First-principles data

La3Al2 (P4/mbm)
functional: r2SCAN
intraband plasma frequency: 2.85 eV
rms Fermi velocity ⟨v_F²⟩^(1/2): 3.25 ×10⁵ m/s
ρλ: 21.4 ×10⁻¹⁶ Ω m²
smallest principal plasma frequency: 2.19 eV
maximum plasma energy ħω_p: 3.13 eV
ρλ along the most favorable axis: 18.0 ×10⁻¹⁶ Ω m²

PuIr4B4 (P42/n)
functional: r2SCAN
B 2p PDOS per atom integrated over occupied states: 2.4
centroid of the occupied B 2p PDOS (E<sub>F</sub> = 0): -5.39 eV

iron vanadium oxide FeVO<sub>3</sub> (P2<sub>1</sub>/c)
functional: r²SCAN+U
relative change in magnetic moment per unit volumetric strain, (dM/M)/(dV/V): 0.15
K: 160 GPa

hafnium titanium arsenide HfTiAs<sub>2</sub> (P-6m2)
functional: r2SCAN
spectral reflectance R(λ) at 450 nm: 41 %
spectral reflectance R(λ) at 550 nm: 43 %
spectral reflectance R(λ) at 633 nm: 52 %
spectral reflectance R(λ) at 650 nm: 53 %